Simulation summary

* bare W(110), HfI4 adsorbed on a full inhibitor layer of butanethiol (bound by BuSH → C4H9* + S* + ½ H2; 2.7 per nm²), less one molecule per cell,, 1.48 nm² cell: r²SCAN+rVV10 closest Hf···W contact, Hf of the molecule to W of the surface 2.86 Å, minimum interatomic distance between Hf of the adsorbed molecule and S of the inhibitor layer 2.52 Å, precursor Hf height above the top non-hydrogen atom of the undisturbed layer -2.1 Å, Bader charge of the adsorbate -0.34 e